First-principles data

DFT-r2SCAN run on Zr3Ti3Au2 (Pmm2) finished: volume dependence of the magnetic moment, ∂ln m/∂ln V = 3.49, bulk modulus = 129 GPa
DFT-r2SCAN run on CuPt2Ni2 (Immm) finished: volume dependence of the magnetic moment, ∂ln m/∂ln V = 1.00, bulk modulus = 218 GPa